Calculated properties

LC-ωPBE gives a •C≡Si_3 centre near the polar-face 4H-SiC/SiO₂ interface (0.8 Å into the 4H-SiC from interface 2, the C face, (000-1), of 4H-SiC against SiO2, total charge 0, reaction: C• + H2O → C-OH + H) (remark: one path at one site in one model; the released atom ends up bonded, not free; an end point may not be fully relaxed; the path dips below its start; not checked against measurements) an energy of the initial state relative to the neutral dangling bond alone and H2O in the gas of -0.07 eV.
r²SCAN predicts that a threefold-coordinated Si atom (O_3≡Si•) near the interface of SiO₂ on Si(001) (model 3) (3.6 Å into the amorphous SiO2 from interface 2, total charge 0, reaction: Si• + H2O → Si-OH + H) (remark: one path at one site in one model; the released atom ends up bonded, not free; not checked against measurements) has an energy of the initial state relative to the neutral dangling bond alone and H2O in the gas of -0.36 eV and an energy of the transition state relative to the neutral dangling bond alone and H2O in the gas of 0.57 eV.